HSE06 predicts that O_C in 3C-silicon carbide (3C polytype, charge +1, spin 1/2, about Td symmetry, nucleus: C with 4 Si at 1.89 Å, 5.53 Å from the atom with the most spin, mean of 8 alike) (remark: the cell is far too small for this state) has an isotropic ¹³C hyperfine coupling a of 13.4 MHz, an axial ¹³C hyperfine coupling b (A∥ = a + 2b) of 0.01 MHz, a net spin on the atom (in its Voronoi cell) of 0.002 electrons and a net s spin on the atom (in its PAW sphere) of 0.002 electrons.
HSE06 predicts that the (O_C–Vac_C) defect complex in carbon (Fd-3m) (charge -2, spin 1, about Cs symmetry, nucleus: C with 4 C at 1.54 to 1.55 Å, 4.42 Å from the atom with the most spin, mean of 2 alike) has an isotropic ¹³C hyperfine coupling a of 13.6 MHz, an axial ¹³C hyperfine coupling b (A∥ = a + 2b) of 1.69 MHz, a net spin on the atom (in its Voronoi cell) of 0.026 electrons, a net s spin on the atom (in its PAW sphere) of 0.004 electrons and a net p spin on the atom (in its PAW sphere) of 0.016 electrons.